Calculated properties

We ran RPBE//r²SCAN+rVV10 on the etch step (*Ge)(*Si)GeF2 + HF(g) → (*Si)GeF3 + *GeH (HF breaking the Ge-Ge back bond; once the site has reacted with 1 F2) on Si0.5Ge0.5(100)(2×1) with two F per dimer (one on each atom) (the Ge atom with initial neighbours F 1.72 Å, F 1.78 Å, Si 2.40 Å, Ge 2.43 Å, cleaving its 2.43 Å bond, 1.22 nm² slab cell) (remark: r2SCAN+rVV10 missed its lab check on barriers; one random arrangement of the alloy) and found that its Ea (from the adsorbed state) is 1.92 eV, its transition-state energy relative to the separated reactants is 1.83 eV and its activation energy of the reverse reaction is 1.32 eV.
We ran ωB97M-V//r²SCAN+rVV10 on the reaction O-H* + O-SnBr3* → (O)2SnBr2* + HBr (later ligand exchange; following O-H* + SnBr4 → O-SnBr3* + HBr; the grafted Sn is bonded to one O and one OH of the surface) on hydroxylated rutile-SnO2(110) carrying 4.7 terminal OH nm⁻² and 4.7 bridging OH nm⁻² (lateral cell area of 1.29 nm²) (remark: r2SCAN+rVV10 missed its lab check on barriers; sensitive to the slab's thickness) and found that its energy barrier is 1.14 eV, its Ea,rev (from adsorbed products) is 0.02 eV and its effective energy barrier including the desorption step (largest climb from any state to any later state) is 1.41 eV.
When the reaction NH* → N* + H* (decomposition of an adsorbed fragment; the group's H moves to a surface Ge atom that is two bonds from its site) bridging the two atoms of one dimer (Ge and Ge) on Ge(001)-(2×1), bare except at the reaction site (lateral cell area of 2.56 nm²) is calculated with HSE06-D3(BJ)//r²SCAN+rVV10 (remark: r2SCAN+rVV10 missed its lab check on barriers; a state with two lone dangling bonds may have a lower, spin-polarized form; other bonds change too; the forward barrier counts from a state in which a bond has already changed; the surface rearranged as it relaxed), the forward barrier from the beginning of the reaction path is 2.38 eV and the reverse reaction barrier is 1.06 eV.
We ran HSE06-D3(BJ)//r²SCAN+rVV10 on the reaction O-WF5* + AcOH → O-WF4(OAc)* + HF (co-reactant's ligand exchange; following O-H* + WF6 → O-WF5* + HF; the grafted W is bonded to one O of the surface) on α-cristobalite SiO2(101) with 4.9 single silanols per nm² (1.63 nm² cell) (remark: r2SCAN+rVV10 missed its lab check on barriers; a lower path may exist) and found that its activation energy Ea measured from the adsorbed state is 1.17 eV, its transition-state energy relative to the separated reactants is 0.21 eV, its activation barrier for the reverse reaction, starting from the adsorbed products is 0.53 eV and its overall Ea (max. rise from any state to a later state, incl. desorption) is 1.17 eV.
When the reaction Si-H* + InMe3 → Si-InMe2* + CH4 (ligand exchange on a hydrogen-ended surface) on Si(110), with one H on each top Si atom (1.25 nm² cell) is calculated with HSE06-D3(BJ)//r²SCAN+rVV10 (remark: not checked against measurements), the activation energy Ea measured from the adsorbed state is 1.28 eV, the transition-state energy relative to the separated reactants is 0.71 eV, the activation barrier for the reverse reaction, starting from the adsorbed products is 2.19 eV and the overall Ea (max. rise from any state to a later state, incl. desorption) is 1.28 eV.
We ran rev-vdW-DF2//r²SCAN+rVV10 on the etch step (*Cl)3(*O)(*OH)HfCl → the surface without it + HfCl4(g) (HfCl4 leaving; once the site has reacted with 4 HCl) on clean monoclinic HfO2(001) surface (A = 1.06 nm² per surface cell) (remark: not checked against measurements; a lower path may exist; it's only for a move to another site; the saddle may be that of another motion; the surface is metastable, as it has a lower form) and found that its ΔE‡ from an intermediate is 0.48 eV.
We ran RPBE//r²SCAN+rVV10 on the ligand transfer F* + Si(CH3)3(NMe2) → NMe2* + SiF(CH3)3, which hands NMe2 to a top Sc atom (originally bonded to 5 F) on 5-coordinated surface site of ScF3 (100) (A = 1.62 nm² per surface cell) (remark: r2SCAN+rVV10 missed its lab check on barriers) and found that its Ea from the adsorbed state is 1.95 eV, its transition-state energy relative to the separated reactants is 2.06 eV and its reverse activation barrier relative to the adsorbed products is 1.30 eV.
When the etch step (*N)SiF3 + CH3F(g) → *N(CH3) + SiF4(g) (CH3F breaking the last Si-N back bond; once the site has reacted with 2 HF) on F/NH-terminated a-Si3N4 (4.3 F/nm², 4.3 NH/nm²) (four-coordinate Si site, Si-F = 1.57/1.58/1.58 Å and Si-N = 1.67 Å in the initial state, 1.67 Å bond dissociates, 1.16 nm² periodic cell) is calculated with HSE06-D3(BJ)//r²SCAN+rVV10 (remark: r2SCAN+rVV10 missed its lab check on barriers; its edge-sharing tetrahedra may be unusually reactive; one patch of a glass that a learned potential made; one site of one small amorphous model; the surface is metastable, as it has a lower form), the Ea (from the adsorbed state) is 2.97 eV, the transition-state energy relative to the separated reactants is 2.59 eV and the Ea,rev (from adsorbed products) is 3.49 eV.
When the reaction Y-O + NH3 → Y-NH2 + H-O of one molecule with one Y-O bond in amorphous Y2O3 (at one 2.44 Å bond picked as typical, with the attacked Y bonded to 6 O, and the leaving O to 4 Y at angles of 100°, 106° and 142° to the bond) is calculated with r²SCAN+rVV10 (remark: barely checked against measurements; a learned potential made the glass; other bonds change too; probably about 0.2 eV too low, to judge by coupled cluster on molecules; the search is unsure in glasses with a metal; includes the molecule's move from another atom, where it may react more easily; the attacked bond doesn't fully break), the activation energy relative to the molecule's lowest-energy state next to the bond is 1.50 eV.
We ran rev-vdW-DF2 on r²SCAN+rVV10 geometries on the reaction Al-O + H2 → Al-H + H-O of one molecule with one Al-O bond in amorphous HfAl2O5 (at the bond with the lowest transition state found) (remark: barely checked against measurements; a learned potential made the glass; probably about 0.2 eV too low, to judge by coupled cluster on molecules; the search is unsure in glasses with a metal) and found that its activation energy relative to the molecule's lowest-energy state next to the bond is 0.28 eV.
When the reaction CH3* + H* → CH4(g) (recombinative desorption) at two bonded surface atoms (Ga-CH3 and P-H) on otherwise clean GaP(110) (1.25 nm² cell) is calculated with HSE06-D3(BJ)//r²SCAN+rVV10 (remark: r2SCAN+rVV10 missed its lab check on barriers; a higher saddle may lie on the way), the energy barrier is 1.89 eV and the activation barrier for the reverse reaction, starting from the adsorbed products is 1.88 eV.
We ran ωB97M-V//r²SCAN+rVV10 on the reaction Al(CH3)2* → AlCH3* + CH3* (decomposition of an adsorbed fragment; the group's CH3 moves to a surface Al atom that is bonded to its site, and its Al atom bonds to a surface As atom that is two bonds from its site) at two bonded surface atoms (Al-CH3 and As-Al(CH3)2) on otherwise clean (110)-oriented AlAs surface (lateral cell area of 1.36 nm²) (remark: r2SCAN+rVV10 missed its lab check on barriers; the surface rearranged as it relaxed) and found that its ΔE‡ (largest minimum-to-saddle-point energy rise) is 0.40 eV and its reverse reaction barrier is 0.27 eV.